Calculated properties

Crystal  Space group  Case  experimental value  Method  Calculated Eg [eV]
orthorhombic C₄H₅NO₃  No. 19  at 3 GPa  -  r2SCAN+D3(BJ)  4.47
cubic LiLuRhSb  No. 216  -  -  DFT (LDA)  0.55
B20 MnSi  P213  -  band gap 0 eV (a metal, no gap)  revTPSS  0.00
Li5BiO5  C2/m  -  -  SCAN  2.27